Computed values

Ca2Ge3O8 [C2/m] by DFT-HSE06 -> calculated least direct gap 5.45 eV, calculated band gap with spin-orbit coupling 5.12 eV
Ta3Cu2N [P4132] by DFT-r2SCAN -> bulk modulus 237 GPa
HfTi4N4 (hafnium titanium nitride) [I4/m] by DFT-r2SCAN -> shear modulus 140 GPa, Young's modulus 352 GPa
Ba3Ru2O7 (barium ruthenium oxide) [I4/mmm] by DFT-r2SCAN -> calculated band gap 0.00 eV
intermetallic Mn3Co4Al (112) [I4/mmm] by DFT-r2SCAN -> surface energy 2.32 J/m²
intermetallic Er3Zn7Ga4 (100) [C2/m] by DFT-r2SCAN -> surface energy 1.34 J/m²
Sc5Si6 (scandium silicide) [Cmmm] by r2SCAN+rVV10 -> energy of formation -0.78 eV per atom
Ta3C [R-3m], dilute Ga solute by DFT-r2SCAN -> heat of solution of Ga on C's site 3.48 eV, heat of solution of Ga on C's site at saturation 4.40 eV, change of volume by one atom of Ga on C's site 12.3 Å³
Zr3TiGe4O12 [Pm] by DFT-r2SCAN -> net moment 0.00 μB per atom
Hf2Ti3Ga4 [P21/c], (001) surface by DFT-r2SCAN -> surface energy 2.12 J/m²
CaHgO2 [R-3m] by DFT-r2SCAN -> energy of formation -1.92 eV per atom
intermetallic Y3Ni6Ga2 [Im-3m] by DFT-r2SCAN -> energy of formation -0.52 eV per atom
RhAsSe [P213] by DFT-HSE06 -> calculated band gap 1.50 eV
intermetallic La3Ni3Zn [Cmcm] by DFT-r2SCAN -> elongation of the equilibrium shape 1.22, flatness of the equilibrium shape 1.01, share of the equilibrium shape on its main form of face 23 %, mean surface energy of the equilibrium shape 0.919 J/m², formation energy of a 5 nm particle -0.151 eV per atom, sphericity of the equilibrium shape 0.94
HfMoP [P-62m], (11-20) surface by DFT-r2SCAN -> surface energy 2.62 J/m²
Sr3Pd2P3 (strontium palladium phosphide) [Cmcm], (130)-oriented surface by DFT-r2SCAN -> work function 3.12 eV